Bi3 In1 Te4 (space group I4/mmm), (100)-oriented surface, 6.4 Å thin film
functional: GGA-PBEsol
remark: doubtful
density of electronic states g(E) within roughly 0.2 eV on either side of the Fermi level: 0.704 states/eV per atom

Pt2 Si3 (space group P63/mmc), (10-10)-oriented surface, 10.1 Å thin film
functional: SG4
density of electronic states g(E) within roughly 0.2 eV on either side of the Fermi level: 0.429 states/eV per atom

Ti2Au2C (space group R-3m)
functional: BEEF-vdW
density of electronic states g(E) within roughly 0.2 eV on either side of the Fermi level: 0.474 states/eV per atom

Cu4 Pd5 W1 (space group P4/mmm), (110)-oriented surface, 7.9 Å thin film
functional: HSE
density of electronic states g(E) within roughly 0.2 eV on either side of the Fermi level: 0.359 states/eV per atom

Ba3Au3Ag2 (space group Cmcm), (110) surface, 8.8 Å film
functional: r²SCAN
density of electronic states g(E) within roughly 0.2 eV on either side of the Fermi level: 0.577 states/eV per atom

VNi3 (space group Pmmn), (100) surface, 6.1 Å film
functional: GGA-PBEsol
density of electronic states g(E) within roughly 0.2 eV on either side of the Fermi level: 0.686 states/eV per atom

AgCuNiSn (space group Ama2), (100) surface, 8.7 Å film
functional: HSEsol
density of electronic states g(E) within roughly 0.2 eV on either side of the Fermi level: 0.306 states/eV per atom

Ta4NiP (space group P4/mcc), (101) surface, 7.6 Å film
functional: optB86b-vdW
density of electronic states g(E) within roughly 0.2 eV on either side of the Fermi level: 0.945 states/eV per atom

Co2 Sn3 (space group P63/mmc), (0001)-oriented surface, 12.6 Å thin film
functional: GGA-PBEsol
density of electronic states g(E) within roughly 0.2 eV on either side of the Fermi level: 0.682 states/eV per atom

Pd5 Pt4 Zn1 (space group Pmmm), (110)-oriented surface, 4.5 Å thin film
functional: GGA-PBEsol
density of electronic states g(E) within roughly 0.2 eV on either side of the Fermi level: 1.665 states/eV per atom

Al3 Pt2 (space group P-3m1), (11-20)-oriented surface, 8.4 Å thin film
functional: vdW-DF-cx
density of electronic states g(E) within roughly 0.2 eV on either side of the Fermi level: 0.271 states/eV per atom

MgLaZn2In (space group I-4m2), (100) surface, 4.4 Å film
functional: HSE12+SOC
density of electronic states g(E) within roughly 0.2 eV on either side of the Fermi level: 0.644 states/eV per atom

MnCu2Al Heusler alloy (space group Fm-3m)
functional: r²SCAN
density of electronic states g(E) within roughly 0.2 eV on either side of the Fermi level: 0.305 states/eV per atom
Fermi-surface average of vF: 8.466 10⁵ m/s
spin polarization P close to the Fermi level: -9.19 %
highest spin moment of any atom: 3.830 μ_B
expt.: ordered moment = 4 μB (Heusler, for Mn)

W2Cr (space group I4/mmm), (001) surface, 13.7 Å film
functional: r²SCAN
density of electronic states g(E) within roughly 0.2 eV on either side of the Fermi level: 0.793 states/eV per atom

La1 N1 Rh1 Si1 (space group P4/nmm), (100)-oriented surface, 5.9 Å thin film
functional: GGA-PBEsol
density of electronic states g(E) within roughly 0.2 eV on either side of the Fermi level: 0.631 states/eV per atom

S4 Sn1 Ta1 (space group P21/m), ultrathin sheet, thickness 1 layer
functional: r²SCAN+rVV10
remark: doubtful
density of electronic states g(E) within roughly 0.2 eV on either side of the Fermi level: 0.217 states/eV per atom

Bi1 Ca2 Pd2 (space group P4/mbm), (100)-oriented surface, 3.9 Å thin film
functional: HSE
density of electronic states g(E) within roughly 0.2 eV on either side of the Fermi level: 0.423 states/eV per atom

VSn2 (space group P6422)
functional: r²SCAN
density of electronic states g(E) within roughly 0.2 eV on either side of the Fermi level: 0.240 states/eV per atom
spin polarization P close to the Fermi level: -88.64 %
highest spin moment of any atom: 1.248 μ_B

Ni2 Se3 (space group R-3c), (10-11)-oriented surface, 5.0 Å thin film
functional: AM05
density of electronic states g(E) within roughly 0.2 eV on either side of the Fermi level: 0.787 states/eV per atom

Au3 Cu2, (001) slab, approximately 13 Å in thickness, {111}-oriented in the parent tetragonal frame, palladium in place of the outermost gold
functional: GGA-PBEsol
density of electronic states g(E) within roughly 0.2 eV on either side of the Fermi level: 0.323 states/eV per atom

Au3 Sn2 (space group Fdd2), (010)-oriented surface, 3.5 Å thin film
functional: TM
density of electronic states g(E) within roughly 0.2 eV on either side of the Fermi level: 0.510 states/eV per atom

In5 La4 Y1 (space group P4/mmm), (101)-oriented surface, 11.2 Å thin film
functional: r²SCAN+SOC
density of electronic states g(E) within roughly 0.2 eV on either side of the Fermi level: 0.910 states/eV per atom

B4 Nb2 Sc1 (space group Immm), (100)-oriented surface, 7.8 Å thin film
functional: HSE
density of electronic states g(E) within roughly 0.2 eV on either side of the Fermi level: 0.363 states/eV per atom

Al5 Ni4 Ta1 (space group P4/mmm), (110)-oriented surface, 6.0 Å thin film
functional: r²SCAN+rVV10
remark: doubtful
density of electronic states g(E) within roughly 0.2 eV on either side of the Fermi level: 0.564 states/eV per atom

Ag2 Al2 Ba1 (space group P4/nmm), (100)-oriented surface, 9.2 Å thin film
functional: SOGGA
density of electronic states g(E) within roughly 0.2 eV on either side of the Fermi level: 0.669 states/eV per atom

Cr1 W8 (space group I4/mmm), (110)-oriented surface, 13.2 Å thin film
functional: GGA-PBEsol
density of electronic states g(E) within roughly 0.2 eV on either side of the Fermi level: 0.682 states/eV per atom

AgSnCrSe3 (space group Cmcm), (010) surface, 7.2 Å film
functional: GGA-PBEsol
density of electronic states g(E) within roughly 0.2 eV on either side of the Fermi level: 0.263 states/eV per atom
spin polarization P close to the Fermi level: 94.77 %
highest spin moment of any atom: 2.897 μ_B

LaIr (space group P63/mmc), (10-10) surface, 15.4 Å film
functional: vdW-DF-cx
density of electronic states g(E) within roughly 0.2 eV on either side of the Fermi level: 0.469 states/eV per atom

Nb2 Ni7 (space group C2/m)
functional: r²SCAN+rVV10
density of electronic states g(E) within roughly 0.2 eV on either side of the Fermi level: 0.724 states/eV per atom

Au1 Ba1 In2 Si1 (space group I4mm), (100)-oriented surface, 9.2 Å thin film
functional: HSE
density of electronic states g(E) within roughly 0.2 eV on either side of the Fermi level: 0.586 states/eV per atom

Ni4 P2 Y1 (space group P42/mnm), (001)-oriented surface, 3.6 Å thin film
functional: r²SCAN
density of electronic states g(E) within roughly 0.2 eV on either side of the Fermi level: 0.854 states/eV per atom

Co1 Mn1 Zn2 (space group I4/mmm)
functional: LDA
density of electronic states g(E) within roughly 0.2 eV on either side of the Fermi level: 0.535 states/eV per atom
Fermi-surface average of vF: 4.337 10⁵ m/s
spin polarization P close to the Fermi level: -30.48 %
highest spin moment of any atom: 3.218 μ_B